Compound & Space group & Case & Functional & Result \\
\hline
Sr4Bi2Sb & I-42d & Ga_{Sb}, 1 in 4 & HSE06 & DOS within ~0.4 eV of EF 0.139 states/eV per atom \\
Ba8Rh3Ag & R-3m & neutral V_{Ba} (next to 1 Ag and 2 Rh), 24-atom cell & HSE06 & DOS within ~0.4 eV of EF 0.578 states/eV per atom \\
W2Mo5 & I4/mmm & - & vdW-DF2 & DOS within ~0.4 eV of EF 0.616 states/eV per atom \\
BaFeNiP2 & C2 & - & r2SCAN+rVV10 & DOS within ~0.4 eV of EF 0.520 states/eV per atom; largest atomic spin magnetic moment 2.354 μ_B \\
Ge2SSe & P3m1 & As_{Se}, 1 in 9 & rVV10 & DOS within ~0.4 eV of EF 0.100 states/eV per atom \\
Ti3AgAl4 & P2/m & neutral V_{Ti} (next to 8 Al and 4 Ti), 32-atom cell & LDA & DOS within ~0.4 eV of EF 0.738 states/eV per atom \\
Ta2W2Mo3P7 & P3m1 & - & r²SCAN & DOS within ~0.4 eV of EF 0.340 states/eV per atom \\
Sr3Si5 & P31m & neutral H_{i}, 24-atom cell & PBEsol & DOS within ~0.4 eV of EF 0.318 states/eV per atom \\
Hf3Co & Cmcm & - & HSE06 & DOS within ~0.4 eV of EF 0.815 states/eV per atom \\
Hf6VCN6 & I4/mmm & - & SCAN & DOS within ~0.4 eV of EF 0.364 states/eV per atom \\
Sc5O2 & P-1 & - & HSE06 & DOS within ~0.4 eV of EF 0.666 states/eV per atom \\
MgLaAg & P-62m & - & SG4 & DOS within ~0.4 eV of EF 0.964 states/eV per atom \\
δ-elemental chromium & - & - & optB88-vdW & DOS within ~0.4 eV of EF 0.867 states/eV per atom \\
AuNiBi & F-43m & - & LDA & DOS within ~0.4 eV of EF 0.491 states/eV per atom \\
CoNiSi & Pnma & Mo_{Co}, 1 in 8 & r²SCAN & DOS within ~0.4 eV of EF 0.802 states/eV per atom \\
FeRhS4 & P21/c & neutral S_{Rh}, 24-atom cell & HSE06 & DOS within ~0.4 eV of EF 0.450 states/eV per atom \\
Nb5W4Al & P4/mmm & neutral V_{W} (14-fold site), 40-atom cell & optPBE-vdW & DOS within ~0.4 eV of EF 0.723 states/eV per atom \\
Sc2Ni3Si & P63/mmc & neutral V_{Sc}, 36-atom cell & SOGGA11 & DOS within ~0.4 eV of EF 0.620 states/eV per atom \\
CuHg3Co4S8 & R-3m & - & r²SCAN & DOS within ~0.4 eV of EF 0.437 states/eV per atom \\
HfZr5In8 & Cmmm & - & PBEsol & DOS within ~0.4 eV of EF 0.690 states/eV per atom; mixing energy relative to Hf3In4 and Zr3In4 in the P4/mbm structure -5.487 meV atom⁻¹ \\
Pd9Al2Bi & P4/mmm & neutral V_{Pd} (site 1 of 4), 48-atom cell & PBEsol & DOS within ~0.4 eV of EF 0.578 states/eV per atom \\
Y3GeTe2 & P-3m1 & neutral H_{i}, 24-atom cell & PBEsol & DOS within ~0.4 eV of EF 0.303 states/eV per atom \\
BaSrMgIn & F-43m & Ag_{Mg}, 1 in 8 & HSE06 & DOS within ~0.4 eV of EF 0.691 states/eV per atom \\
TiRh2Al & I4/mmm & neutral Ti vacancy, 32-atom cell & HSE06 & DOS within ~0.4 eV of EF 0.309 states/eV per atom \\
Ca4RhAu3 & R-3m & neutral V_{Au} (8-fold site), 32-atom cell & mTASK & DOS within ~0.4 eV of EF 0.420 states/eV per atom \\
Ir3Rh5Co8 & P3m1 & Fe_{Co} (site 8 of 8), 4.17% Fe & PBEsol & DOS within ~0.4 eV of EF 1.183 states/eV per atom; spin polarization near the Fermi level -19.88 %; M_tot per cell 45.22 μ_B; largest atomic spin magnetic moment 2.772 μ_B \\
Ag2Al & Cm & neutral Ag vacancy (site 1 of 4), 36-atom cell & r²SCAN & DOS within ~0.4 eV of EF 0.268 states/eV per atom \\
TiPt8 & I4/mmm & Au_{Pt} (next to 11 Pt and 1 Ti), 4.17% Au & AM05 & DOS within ~0.4 eV of EF 0.847 states/eV per atom \\
UCu2As2 & P-3m1 & Au_{Cu}, 1 in 12 & r²SCAN & DOS within ~0.4 eV of EF 0.582 states/eV per atom; spin polarization near the Fermi level 57.80 %; M_tot per cell 12.42 μ_B; largest atomic spin magnetic moment 2.080 μ_B \\
MgScGa6 & P4/mmm & - & r²SCAN & DOS within ~0.4 eV of EF 0.373 states/eV per atom \\
CaFeIrP2 & I-4m2 & - & r²SCAN & DOS within ~0.4 eV of EF 0.353 states/eV per atom \\
Ni5InTe & P4/mmm & neutral V_{Ni} (12-fold site), 28-atom cell & TM & DOS within ~0.4 eV of EF 0.607 states/eV per atom \\